- LaNiBN (P4/nmm), (001) surface plane, 14.7-Å-thick slab: PBEsol average nearest-neighbor distance 1.895 Å, slab thickness between the outermost nuclei 12.38 Å, shortest interatomic distance d$_{min}$ 1.442 Å
- WS2, neutral S vacancy in a sheet, 36-atom cell, W-rich: PET-MAD-S 1.6 (machine-learned potential) ΔE$_f$ 1.74 eV
- diamond cubic Si (Fd-3m), (001) surface, 5.5 Å film, hydrogen-capped: PBE VBM depth below vacuum 5.40 eV
- Ga$_3$As$_2$P (I$\bar{4}$m2), neutral missing gallium atom (VGa) (next to 2 As and 2 P), periodic cell with 30 atoms: LDA calculated largest spacing between adjacent energy levels near the Fermi level 0.636 eV, calculated gap between the highest occupied and lowest unoccupied levels 0.000 eV
- FeI2 (P-3m1), neutral I vacancy, 24-atom cell: rev-vdW-DF2 average outward breathing displacement of the defect's nearest neighbours 0.683 Å, displacement d$_{max}$ of the most displaced host atom 0.787 Å
- Mn2STe (R3m): PBE total magnetic moment per atom 2.42 μB/atom
- NiFe, (001) film, about 8 Å thick ({311} on the underlying cubic axes): PBEsol E$_{vac}$ − E$_F$ 4.26 eV
- Al2PAs (R3m), neutral Al-on-P antisite, under +4.5% of biaxial strain in the (0001) plane ({111} on the underlying cubic axes), 28-atom cell, from the pure elements: SevenNet-0 (machine-learned potential) ΔE$_f$ 2.43 eV
- GaAl2Sb3 (P3m1): r2SCAN calculated energy gap 0.85 eV
- In$_5$AlP$_2$As$_4$ (Pm), neutral antisite arsenic on the phosphorus sublattice (AsP) (next to 2 Al and 2 In), 24 atoms per supercell, pure elements as reference: PET-OMAD-S+D3(BJ) (machine-learned potential) ΔE$_f$ 0.07 eV
- CoCuAl$_2$ (Cmme): MACE-MPA-0 (machine-learned potential) lowest q = 0 optical phonon frequency ν$_{opt}$ (minus sign if imaginary) 108.5 1/cm
- InGaSe$_2$ (R3m), 2D sheet, 3 layers thick: r2SCAN+D4 (remark: doubtful) electron affinity χ 4.81 eV
- CdZnSeTe (R3m), (11$\bar{2}$0) surface plane, 4.4-Å-thick slab: PBE electron affinity χ 3.56 eV
- ReFe$_3$ (P6$_3$/mmc), (0001) surface plane, 10.0-Å-thick slab: PBE (remark: doubtful: it includes the strain energy of another functional's geometry) surface formation energy 2.95 J/m^2
- Nb$_5$Se$_4$ (I4/m), neutral missing niobium atom (VNb) (12-fold site), periodic cell with 27 atoms: LAK electronic DOS in a window of about ±0.4 eV centered on the Fermi energy 0.525 states/eV per atom
- Ni$_2$GeSi (P2$_1$/m), neutral missing nickel atom (VNi) (site 1 of 2), 32 atoms per supercell, pure elements as reference: PBE ΔE$_f$ 1.61 eV
- MgCdSSe (P3m1), (11$\bar{2}$0) surface plane, 6.2-Å-thick slab: PBEsol electron affinity χ 3.69 eV
- Cs2NiO2 (I4/mmm), Li substituting for Ni, 1 in 5: LDA total spin magnetic moment of the cell 7 μB, largest atomic spin magnetic moment 1.089 μB
- CrB$_4$ (Immm), (110) surface plane, 4.9-Å-thick slab: SevenNet-l3i5 (machine-learned potential) surface formation energy 2.31 J/m^2
- NiNbO$_4$ (P2/c), (001) surface plane, 7.5-Å-thick slab: r2SCAN+rVV10 largest atomic spin magnetic moment 0.889 μB
- Li$_3$NbS$_4$ (P$\bar{4}$3m): SCAN calculated energy gap 3.13 eV
- Ti2V2CN (C2/m), (100) surface, 6.8 Å film: PBEsol E$_{vac}$ − E$_F$ 3.61 eV
- AlTe, 2D sheet: SCAN electron affinity χ 3.24 eV
- Sb$_4$SSe$_3$Te$_2$ (Cm), 2D sheet, 1 monolayer: r2SCAN+D3(BJ) energy of cleavage 0.35 J/m^2